First-principles data

Q: What does optB88-vdW give for a neutral Ge antisite on the Pd site (Ge_Pd) in Pt₂PdGe (space group No. 69) (32 atoms per supercell, pure elements as reference) (remark: doubtful: it includes the strain energy of another functional's geometry)?
A: The formation energy is 1.85 eV.

Q: What does r²SCAN+D3(BJ)-ATM give for a neutral Cd interstitial in Mg2CdZn3O6 (space group Pm) (24-atom cell, from the pure elements)?
A: The formation energy is 3.54 eV.

Task: estimate the r²SCAN+rVV10 result for a neutral missing Sc atom (v_Sc) in ScZn₂BiO₆ (space group No. 146) (40 atoms per supercell, pure elements as reference).
Answer: formation energy 14.38 eV

Task: estimate the SOGGA result for neutral Ar in an interstitial position (Arᵢ) in Sr₂PdCu₄Sb₃ (space group No. 115) (30 atoms per supercell, pure elements as reference) (remark: doubtful: it includes the strain energy of another functional's geometry).
Answer: formation energy 3.54 eV

Q: What does PBEsol give for a neutral missing Ge atom (v_Ge) (site 1 of 5) in SnGe₉ (space group No. 119) (30-atom supercell, Ge-rich conditions)?
A: The formation energy is 2.43 eV.

Q: What does HSE06 give for a neutral Hg antisite on the Te site (Hg_Te) (next to 3 Cd and 1 Hg) in Cd₄HgS₃Te₂ (space group No. 8) (30 atoms per supercell, pure elements as reference)?
A: The formation energy is 2.20 eV.

Task: estimate the HSE06 result for a neutral missing Co atom (v_Co) (6-fold site) in FeCo₂ (space group No. 160) (24-atom supercell, Fe-rich conditions) (remark: doubtful: it includes the strain energy of another functional's geometry).
Answer: formation energy -0.99 eV

Q: What does HSE06 give for a neutral Te vacancy (site 1 of 3) in W2Mo2S5Te3 (space group P3m1) (48-atom cell, from the pure elements) (remark: doubtful: it includes the strain energy of another functional's geometry)?
A: The formation energy is 1.90 eV.

Task: estimate the r²SCAN+rVV10 result for a neutral missing In atom (v_In) in Zr₆MnIn₂ (space group No. 189) (27 atoms per supercell, pure elements as reference).
Answer: formation energy 3.07 eV

Task: estimate the r²SCAN+SOC result for a neutral Te antisite on the Sc site (Te_Sc) (next to 1 As, 2 Ge and 3 Te) in Sc₆GeAs₂Te₃ (space group No. 2) (36 atoms per supercell, pure elements as reference) (remark: doubtful: it includes the strain energy of another functional's geometry).
Answer: formation energy 3.58 eV

Q: What does LDA give for a neutral missing Ni atom (v_Ni) (4-fold site) in HfZrTiPdNi₃As₄ (space group No. 1) (33 atoms per supercell, pure elements as reference) (remark: doubtful: it includes the strain energy of another functional's geometry)?
A: The formation energy is 1.26 eV.

Task: estimate the PBEsol result for a neutral Ga interstitial in TaZn2Ga4 (space group I4/mmm) (28-atom cell, from the pure elements) (remark: doubtful).
Answer: formation energy 0.66 eV